Simulation summary

crystal  system  method  remark  energy of molecular adsorption, with negative values meaning bound [eV]
amorphous Si3N4 with 4.3×10¹⁴ cm⁻² NH2 and 4.3×10¹⁴ cm⁻² NH  W(CO)6 adsorbed, 1.16 nm² of surface per supercell  ωB97M-V//r2SCAN+rVV10  not checked against measurements; one patch of a glass that a learned potential made; the slab has a lower form  -0.63